Si0.5Ge0.5(100)-(2×1), with one H on each dimer atom, etch step (*Ge)(*Si)(*SiH)GeH + H2O(g) → (*Ge)(*SiH)GeH(OH) + *SiH (H2O breaking the Ge-Si back bond), at the Ge that starts bonded to H at 1.54, Si at 2.40, Si at 2.46 and Ge at 2.44 Å, whose 2.40 Å bond breaks, 1.22 nm² cell
functional: r2SCAN+rVV10
remark: one random arrangement of the alloy
difference in outward supercell dipole between the transition state and the starting surface (TS minus surface): 0.18 e Å
TS Hirshfeld charge (reacting Si atom): -0.08 e
TS Hirshfeld charge (reacting Ge atom): 0.20 e
TS Hirshfeld charge (reacting O atom): -0.18 e
TS Hirshfeld charge (reacting H atom): 0.05 e
change Δp in the outward component of the cell's electric dipole moment from the starting surface to the final state with products adsorbed: 0.10 e Å

Si(110), with one H on each top Si atom, etch step F2(g) → F (on a further H) + F (on a further Si), with the surface's Si-H parted, which frees HF (the first reaction of F2 near the Si-H end group's bond of (*Si)(*SiH)2SiH), 1.25 nm² cell
functional: r2SCAN+rVV10
change Δp in the outward component of the cell's electric dipole moment from the starting surface to the final state with products adsorbed: -0.32 e Å

H-Ge(111) surface with each top Ge atom singly terminated, etch step (*Ge)Ge(OH)3 + H2O(g) → *GeH + Ge(OH)4(g) (H2O breaking the last Ge-Ge back bond), A_cell = 1.25 nm²
functional: r2SCAN+rVV10
difference in outward supercell dipole between the transition state and the starting surface (TS minus surface): 0.35 e Å
TS Hirshfeld charge (reacting O atom): -0.14 e
TS Hirshfeld charge (reacting H atom): 0.09 e
change in outward dipole moment per cell after the reaction step and removal of any gaseous product, relative to the surface before the step: 0.08 e Å

SiO₂ (amorphous, F coverage 4.1 nm⁻²), etch step (*O)SiF3 + HF(g) + H2O(g) → *OH + H2O(g) + SiF4(g) (HF breaking the last Si-O back bond, with H2O as the proton's relay; once the site has reacted with 2 HF), at the Si atom initially coordinated to three F at 1.56, 1.57 and 1.57 Å and one O at 1.60 Å, breaking the 1.60 Å bond, 1.45 nm² supercell
functional: r2SCAN+rVV10
remark: one patch of a glass that a learned potential made; one site of one small amorphous model; the saddle covers only part of the step; the saddle may be that of another motion; the surface is metastable, as it has a lower form
difference in outward supercell dipole between the transition state and the starting surface (TS minus surface): 0.29 e Å